DFT results

With r2SCAN+rVV10, we obtain for antiperovskite SnSr3O a magnetic moment per atom of 0.00 Bohr magnetons per atom.
Calculations on TlPSeS2 in Immm with r2SCAN+rVV10 yield a compression modulus of 22 GPa.
Calculations on the In2Li2GeSe6 (1 1 0) surface in Cc with r2SCAN+rVV10 (remark: perhaps lowered by a distortion) yield a surface energy per unit area of 0.42 J/m2.
With HSE06, we obtain for Bi2Se2S in R-3m a computed direct gap E_g^dir of 0.70 eV.
Calculations on the Bi2SrO4 (1 1 0) surface in C2/c with r2SCAN+U yield a surface energy per unit area of 0.32 J/m2.
Calculations on Hf2Na2As2O in I4/mmm (face: (0 0 1)) with r2SCAN yield a Wulff-averaged surface energy of 0.58 J/m2, a percentage of total facet area from the dominant form in the equilibrium morphology of 59 %, a particle flatness (Wulff model) of 2.84, an elongation of the crystal's equilibrium form of 1, a sphericity of the Wulff shape of 0.77 and an E_f of a 5 nm nanoparticle of -1.274 eV/atom.
With r2SCAN, we obtain for Ni4EuNd in F-43m (remark: 4f moments left out) a max. atomic moment of 6.73 μB, a magnetic polarization J of 0.82 T, a magnitude of the spin polarisation of the Fermi-level density of states of 40 % and a magnetic energy difference ΔE = E_other − E_FM (lowest-energy other order) of 6 meV per magnetic atom.
Calculations on Pt2AgCd in R-3m with r2SCAN+rVV10 yield a density of 15.58 g/cm^3, an energy above the convex hull of competing phases of 93 meV per atom, a cohesive energy E_c of 4.34 eV/atom and a total DOS at the Fermi energy of 0.47 per eV per atom.
Calculations on interstitial H in NiPt2Si3 in P212121 with r2SCAN yield a binding energy E_b of one inserted H atom of -1.14 eV, a lattice volume expansion due to a single hydrogen interstitial of 5.0 Å³ and a ΔM_tot of the cell on adding one H atom of 0.00 μB.
Calculations on the Ga6PtK (1 0 1) surface in P4/mmm with r2SCAN yield a work function of 3.18 eV.
With r2SCAN, we obtain for the PtSi2 (1 1 0) surface in Cmce a surface energy per unit area of 0.85 J/m2.
With r2SCAN, we obtain for Ta26SrC27 in P-3m1 a magnetic moment per atom of 0.00 Bohr magnetons per atom.